According to GFN1-xTB (tight binding), hcp palladium (No. 194) (shear strain of +4.5% between the [1-100] and [0001] directions) has a strain-induced change in total energy of 1.969 meV per atom and a shearing stress of 0.899 GPa. At the GGA-PBEsol level, NiPt2Co2Fe5 (No. 123) (+2% axial strain along [110] at fixed cross-section) (remark: doubtful) shows a strain-induced change in total energy of 4.272 meV per atom. At the GGA-PBEsol level, SiGe (P3m1) (+1.2% uniaxial strain along [11-20]) shows a strain-induced change in total energy of 1.377 meV per atom and a uniaxial tensile stress (negative in compression) of 1.709 GPa. At the GGA-PBEsol level, ZnHg3Se2TeS (No. 6) (under biaxial strain of -1% in the (001) plane) shows a strain-induced change in total energy of 1.452 meV per atom and an average in-plane stress (tensile positive) of -0.803 GPa. According to PET-OMAD-S (machine-learned potential), Al2GaCaAs (No. 156) (uniaxially strained by -3% along [0001]) has a strain-induced change in total energy of 3.631 meV per atom and a uniaxial tensile stress (negative in compression) of -1.782 GPa. According to revPBE, GeSi7 (No. 115) (biaxially strained by -3% in the (001) plane, cell otherwise fixed) has a strain-induced change in total energy of 25.04 meV per atom and an average in-plane stress (tensile positive) of -6.740 GPa. At the MACE-MPA-0 (machine-learned potential) level, Ni4As3Bi (No. 25) (uniaxially strained by -1.5% along [100]) shows a strain-induced change in total energy of 1.357 meV per atom and a uniaxial tensile stress (negative in compression) of -1.807 GPa. At the MACE-MPA-0 (machine-learned potential) level, cupric oxide (CuO) (No. 131) (under biaxial strain of +3% in the (001) plane) shows a strain-induced change in total energy of 10.72 meV per atom and an average in-plane stress (tensile positive) of 5.059 GPa.